Calculated properties

r2SCAN on HSE06 geometries predicts that the Cr$_\text{Si}$ defect in α-quartz SiO$_{2}$ (charge -1, spin 3/2, about C2 symmetry, nucleus: O with 2 Si at 1.61 to 1.62 Å, 3.76 Å from the atom with the most spin, mean of 2 alike) has an eQV_zz/h at the ¹⁷O nucleus of -5.13 MHz and a spin density integrated over the atom's Voronoi cell of 0.001 electrons.
r2SCAN on HSE06 geometries predicts that the Fe$_\text{i}$ defect in m-HfO$_{2}$ (charge +1, spin 3/2, about Ci symmetry, nucleus: O with 4 Hf at 2.16 to 2.26 Å, 3.11 Å from the atom with the most spin, mean of 2 alike) (remark: the sign means little, as η is near 1) has an eQV_zz/h at the ¹⁷O nucleus of 0.53 MHz.
r2SCAN on HSE06 geometries gives F$_\text{O}$–Va$_\text{O}$ in m-ZrO$_{2}$ (charge 0, spin 1/2, on the O site with 4 Zr at a mean 2.21 Å and the O site with 3 Zr at a mean 2.09 Å, about C1 symmetry, nucleus: O with 3 Zr at 2.05 to 2.14 Å, 5.08 Å from the atom with the most spin) an eQV_zz/h at the ¹⁷O nucleus of -0.65 MHz and a spin density integrated over the atom's Voronoi cell of 0.006 electrons.
r2SCAN on HSE06 geometries gives Si$_\text{Al}$–Va$_\text{O}$ in α-Al$_{2}$O$_{3}$ (charge -2, spin 1/2, about C1 symmetry, nucleus: O with 3 Al at 1.76 to 1.83 Å, 2.74 Å from the atom with the most spin) an eQV_zz/h at the ¹⁷O nucleus of 2.96 MHz and a spin density integrated over the atom's Voronoi cell of 0.067 electrons.
r2SCAN on HSE06 geometries predicts that Zn$_\text{Ga}$–H$_\text{i}$ in InGaZnO$_{4}$ (P2/m, #10) (Ga and Zn ordered in rows, charge +1, spin 1/2, about C1 symmetry, nucleus: O with 2 Ga at 1.90 to 2.14 Å and 2 Zn at 1.98 to 2.02 Å, 2.62 Å from the atom with the most spin) has an eQV_zz/h at the ¹⁷O nucleus of -2.22 MHz and a spin density integrated over the atom's Voronoi cell of 0.064 electrons.
r2SCAN on HSE06 geometries gives C$_\text{O}$–Va$_\text{O}$ in ordered Hf$_{0.5}$Zr$_{0.5}$O$_{2}$ (Pc, #7) (polar orthorhombic phase, Hf and Zr in alternate (001) planes, charge -1, spin 1/2, on the O site with 1 Hf and 2 Zr at a mean 2.11 Å and the O site with 2 Hf and 2 Zr at a mean 2.19 Å, about C1 symmetry, nucleus: O with 2 Zr at 2.06 to 2.13 Å and 1 Hf at 2.14 Å, 2.13 Å from the atom with the most spin) (remark: this charge is never the stable one) an eQV_zz/h at the ¹⁷O nucleus of 1.04 MHz and a spin density integrated over the atom's Voronoi cell of 0.042 electrons.
r2SCAN on HSE06 geometries gives the Au$_\text{Zn}$ defect in ZnO (charge +2, spin 1/2, about Cs symmetry, nucleus: O with 4 Zn at 1.94 to 1.98 Å, 3.09 Å from the atom with the most spin, mean of 2 alike) an eQV_zz/h at the ¹⁷O nucleus of -0.68 MHz and a spin density integrated over the atom's Voronoi cell of 0.038 electrons.